Computed values

Q: What does v2-sregTM give for Hf6CuAg5 (Cmm2)?
A: The density of states within about 0.4 eV of the Fermi level is 0.515 states/eV per atom.

Q: What does r²SCAN give for Ga2CdSiO6 (R3) (remark: doubtful)?
A: The hole mass (harmonic mean over directions) is 2.010 m_e.

Q: What does PET-MAD-S 1.6 (machine-learned potential) give for SrPtGe3 (Fmm2)?
A: The highest zone-centre vibration of the computed cell is 221.2 cm⁻¹.

Q: What does GGA-PBEsol give for GaInSc2N4 (Cmmm)?
A: The formation energy is -1.0 eV/atom.

Q: What does GGA-PBEsol give for CdSiN2 (R-3m) (lattice fixed to that of CdCN2)?
A: The density of states within about 0.2 eV of the Fermi level is 0.172 states/eV per atom and the mean Fermi velocity is 3.112 10⁵ m/s.

Q: What does SCAN give for Ta3CN2 (Ima2)?
A: The density of states within about 0.4 eV of the Fermi level is 0.214 states/eV per atom.

Task: estimate the SG4 result for V3Mo2Rh (P4/mmm).
Answer: density of states within about 0.2 eV of the Fermi level 0.846 states/eV per atom

Task: estimate the r2SCAN-L result for Mo5Ta (P2/m).
Answer: volume 16 Å³/atom